Cu2TiTe3 (space group P21/m), sheet, 1 layer
functional: r2SCAN+D3(BJ)
electron affinity: 4.49 eV

Ge2Te2S (space group Cmc2_1), (100) slab, d_slab = 5.8 Å
functional: DFT-r2SCAN
remark: doubtful: it includes the strain energy of another functional's geometry
surface energy per unit area: 0.27 J m⁻²

BaGa2Si2 (space group Cmcm), (100) slab, d_slab = 8.5 Å
functional: SevenNet-l3i5 (machine-learned potential)
surface energy per unit area: 0.48 J m⁻²

HfFe4Pt (space group F-43m), titanium dopant on a hafnium site, substitution level 1/4
functional: rMS-RPBEl
remark: doubtful
electronic DOS in a window of about ±0.4 eV centered on the Fermi energy: 0.833 states/eV per atom
spin polarisation near the Fermi level: -28.34 %
total magnetic moment per cell: 33.09 Bohr magnetons
max. atomic spin moment m_s: 2.148 Bohr magnetons

MoNi2, thin film exposing the (001) face, ~8 Å slab cut parallel to the {0001} planes of the hexagonal parent structure
functional: WC
electronic DOS in a window of about ±0.2 eV centered on the Fermi energy: 0.938 states/eV per atom

Ca3V2O8 (space group C2/m), Sn substituting for V, 1 in 8
functional: DFT-HSE06
remark: doubtful: two programs disagree under PBEsol
substitution energy E_sub: 7.23 eV

ordered Nb3Al0.5Ga0.5 (space group Pm-3)
functional: DFT (LDA)
volume: 16.5 Å3/atom

SrAl2Te4, thin film exposing the (100) face, ca. 12 Å thick, in the ordered crystal's own setting
functional: DFT-HSE06
electron affinity: 3.50 eV

Cs2MnBr6 (space group Fm-3m), (110) slab, d_slab = 11.2 Å
functional: DFT-HSE06
calculated band-gap energy: 1.22 eV

Li2CaY3S6 (space group C2/m)
functional: DFT-HSE06
heat of formation: -2.13 eV/atom

lithium niobate-type MgTiO3, iridium dopant on a titanium site, x_Ir = 12.5%
functional: DFT-PBEsol
remark: doubtful
calculated widest band gap in the vicinity of the Fermi level: 1.517 eV
measured: undoped MgTiO3 (R-3): band gap = 3.7 eV (298 K)

Sc2GeSb2Te7 (space group P-3m1), neutral interstitial oxygen atom, cell size N_atoms = 36
functional: r2SCAN+rVV10
largest atomic shift in the host crystal: 1.258 Å

RbCaSb, thin film exposing the (100) face, approximately 11 Å thick, with Sr on the outermost Ca sites
functional: vdW-DF3-opt2
E_vac − E_VBM: 3.16 eV

FeCoNi2 (space group P-3m1), (11-20) slab, d_slab = 4.9 Å
functional: DFT-r2SCAN
E_vac − E_F: 4.37 eV

Zr6NiSi5 (space group P-1), far pair
functional: HISS
electronic DOS in a window of about ±0.4 eV centered on the Fermi energy: 0.391 states/eV per atom

LaRhNiSnAs (space group P4/nmm), neutral interstitial boron atom, 30-site supercell, all Δμ = 0 relative to the elemental phases
functional: DFT-r2SCAN
formation enthalpy: 1.41 eV

NaLaSe2 (space group R-3m)
functional: DFT-PBEsol
volume: 27.7 Å3/atom

Mo3VS3Te5 (space group P1)
functional: r2SCAN+rVV10
electronic DOS in a window of about ±0.4 eV centered on the Fermi energy: 0.312 states/eV per atom

1T-HfTe2 (space group P-3m1), germanium dopant on a tellurium site, substitution level 1/18
functional: MS0
remark: doubtful
electronic DOS in a window of about ±0.4 eV centered on the Fermi energy: 0.286 states/eV per atom

D019 Fe3Ga (space group P6_3/mmc), arsenic dopant on a gallium site, substitution level 1/6
functional: HISS
electronic DOS in a window of about ±0.4 eV centered on the Fermi energy: 0.319 states/eV per atom
spin polarisation near the Fermi level: -35.14 %
total magnetic moment per cell: 53.25 Bohr magnetons
max. atomic spin moment m_s: 3.136 Bohr magnetons

RbCa2Cl5 (space group Immm), (100) slab, d_slab = 6.3 Å
functional: DFT-r2SCAN
E_vac − E_VBM: 6.54 eV

UV2O6 (space group P-31m), (11-20) slab, d_slab = 4.9 Å
functional: DFT-PBEsol
surface energy per unit area: 0.86 J m⁻²

AgCuZnGeTe4 (space group I-4), lead dopant on a silver site, substitution level 1/4
functional: DFT-PBEsol
electronic DOS in a window of about ±0.4 eV centered on the Fermi energy: 0.287 states/eV per atom

Ta4W (space group I4/m), (100) slab, d_slab = 10.9 Å
functional: DFT-r2SCAN
mean distance to the closest neighbouring atom: 2.733 Å
separation of the film's two opposite outermost atomic planes: 9.821 Å
minimum interatomic distance: 2.684 Å

MgScIrNi (space group F-43m), (110) surface, 11.0 Å film
functional: DFT-HSE06
calculated band-gap energy: 0.00 eV

Ba3InS4Cl (space group I4/mcm), neutral missing barium atom (10-fold site), cell size N_atoms = 36
functional: optB88-vdW
total magnetic moment per cell: 1.992 Bohr magnetons
max. atomic spin moment m_s: 0.095 Bohr magnetons

HfZr2Se2Te4 (space group Cm), two-dimensional structure, 1 monolayer
functional: DFT (LDA)
electronic DOS in a window of about ±0.2 eV centered on the Fermi energy: 0.236 states/eV per atom

1T-TaS2, ruthenium dopant on a tantalum site, substitution level 1/9
functional: HSE12s+SOC
electronic DOS in a window of about ±0.4 eV centered on the Fermi energy: 0.326 states/eV per atom

PdAu4Ag4 (space group I4/mmm), (110) surface, 12.2 Å film
functional: EAM (force field)
surface energy per unit area: 0.91 J m⁻²

YbPdTl (space group P31m), gallium dopant on a thallium site, substitution level 1/9
functional: HISS
electronic DOS in a window of about ±0.4 eV centered on the Fermi energy: 0.374 states/eV per atom

KPF6 (space group R-3), (11-20) slab, d_slab = 11.0 Å
functional: GAM
remark: doubtful: it includes the strain energy of another functional's geometry
surface energy per unit area: 0.08 J m⁻²

Ca3ZnAl3Ge2 (space group P31m), Cu substituting for Ge, 1 in 6
functional: OFR2
remark: doubtful: it includes the strain energy of another functional's geometry
substitution energy E_sub: 1.15 eV